Computed values

## AlBiSe3 in #160
HSE06+D3 results
a: 3.858 Å
lattice constant c: 28.96 Å
crystallographic density D_x: 6.312 g/cm^3
mean nearest-neighbour distance: 2.662 Å